Calculated properties

clean Cu(111) vs. amorphous SiO2 with 4.1 OH/nm², initial uptake of HfCl4 after the inhibitor pyrrole (100 Pa; a layer with a one-molecule gap in each cell wherever it stays), precursor gas at 10 Pa by transition-state theory on rev-vdW-DF2//r²SCAN+rVV10 (no better than guessing on published processes) (remark: this method missed its lab check on sticking probabilities; first steps on ideal surfaces, not a film's selectivity; one patch of a glass that a learned potential made; the limits are for a further step that takes 1 s or no time; the slab has a lower form; this approach missed its lab check on selectivity; uptake on Cu(111) is rough; uptake on SiO2 is rough) => log10 uptake-rate ratio, Cu(111) over SiO2, at 150 °C (lower bound) -8.7, log10 uptake-rate ratio, Cu(111) over SiO2, at 250 °C (lower bound) -9.8, log10 uptake-rate ratio, Cu(111) over SiO2, at 350 °C (lower bound) -10.1, maximum log10 ratio of uptake rates, Cu(111) over SiO2, at 150 °C (upper bound) 0.1, maximum log10 ratio of uptake rates, Cu(111) over SiO2, at 250 °C (upper bound) 0.4, maximum log10 ratio of uptake rates, Cu(111) over SiO2, at 350 °C (upper bound) 0.9